Simulation summary

wurtzite AlN (P6_3mc), vacancy–Ga complex (VAl–GaAl), charge -2, spin 1/2, about Cs symmetry, nucleus: Al with 4 N at 1.88 to 1.90 Å, 4.6 Å from the atom with the most spin, mean of 2 alike / r2SCAN on HSE06 geometries / aluminum-27 nuclear quadrupole coupling eQV_zz/h: 2.11 MHz / site spin magnetisation (Voronoi-cell integration): 0.003 electrons